Calculations on Bi substituting for Al at the Σ9 (221)[1-10] symmetric tilt grain boundary in fcc Al (one Bi atom per 0.48 nm² of boundary, pulled along its normal at 0 K with the lateral lattice held, 80-site bicrystal 5.6 Å across at its narrowest with boundaries 14 Å apart) with RPBE (remark: not checked against measurements; the boundary with Bi gave way in part first, so it may depend much on the loading steps; the clean boundary rearranged before its highest stress; too small to tell from the scatter between runs) yield a change in ideal tensile strength (ITS) with respect to the undoped grain boundary of -7.0 %.